compound, symmetry, functional, remark, second harmonic generation (SHG) coefficient d14 [pm/V]
AgAlGeO4, I-4, r2SCAN meta-GGA, signs depend on the cell's orientation, 0.20
aluminium monoxycarbide (Al2CO), I-42d, r2SCAN meta-GGA, signs depend on the cell's orientation, -1.32